DFT results

| compound | symmetry | case | theory | result |
|---|---|---|---|---|
| CaAs2 | Pnma | (010) surface, 9.4 Å film | HSE06 | calculated smallest direct gap 1.385 eV |
| Sc$_{3}$Co$_{2}$In$_{4}$ | P$\bar{6}$, #174 | iron on the cobalt site ($\mathrm{Fe_{Co}}$) (6-fold site), 1 in 6 | PBEsol | DOS within ~0.4 eV of E$_{F}$ 0.641 states/eV per atom; degree of spin polarisation around E$_{F}$ -16.72 %; total spin moment per cell 2.106 μ_B; largest on-site spin moment 1.936 μ_B |
| In2GaAlAs4 | P3m1 | Ge substituting for In (site 1 of 2), 1 in 8 | PET-OMAD-S (machine-learned potential) | substitution energy E$_{sub}$ 0.51 eV |
| Ti$_{2}$VSi$_{3}$(010) slab | Amm2, #38 | 7.5 Å film | HISS | work function Φ 4.43 eV |